Simulation summary

an interstitial O atom close to the interface of a-Al2O3 with bixbyite-type In2O3(001) (2.7 Å into the amorphous Al2O3 layer from interface #2, charge-+2 geometry bonded to 1 Al + 1 In + 1 O, charge--2 geometry bonded to 2 Al + 2 In) was studied in HSE06 hybrid DFT (remark: one site in one model; not converged with the cell's size; its depth differs with its charge; this method missed its lab check), where its defect effective U parameter centered on charge state +1 equals -0.58 eV. Within HISS, V_Si near the interface of HfO2/SiO2 on Si(110) (in Si, 4.4 Å from interface 1 (upper Si(110) face in contact with SiO2), site coordinated by 4 Si) (remark: one site in one model; a nearby site is lower; a lower state of another sort isn't counted; the same calculation in HSE06 missed its lab check) is found to have a defect effective U parameter centered on charge state +1 of 0.39 eV, a defect effective U parameter centered on charge state 0 of 0.64 eV and a defect effective U parameter centered on charge state -1 of 0.37 eV. interstitial H near the interface of pseudomorphic Ge on Si(001) (d = 4.1 Å into Si from interface 1, 2-fold Si coordination for q = +1, 1-fold for q = -1) was studied in HSE06 hybrid DFT (remark: one site in one model; its depth differs with its charge; this method missed its lab check), where its defect effective U parameter centered on charge state 0 equals -0.32 eV. an interstitial O atom close to the interface of HfO2/SiO2 with Si0.75Ge0.25(001) pseudomorphically strained to Si (a-SiO2 region, 0.9 Å from interface 1 (top face of Si0.75Ge0.25(001) facing SiO2), 2×Si at q = 0, 2×Si at q = -2) was studied in TASK (remark: one site in one model; its rebonding leaves an atom further out short of a bond; the defect moves or rebonds away from this site; not converged with the cell's size; its depth differs with its charge; the same calculation in HSE06 missed its lab check), where its defect effective U parameter centered on charge state -1 equals -2.35 eV.